First-principles data

## LaInF4 [C2/c]
r2SCAN results
lowest optical phonon at the zone centre (negative if imaginary): -30.13 cm⁻¹

## FrCsPb2F6 [Fm-3m], (111) plane strained biaxially by -2.4%, remaining dimensions unchanged
HSE06 results
lowest optical phonon at the zone centre (negative if imaginary): -72.58 cm⁻¹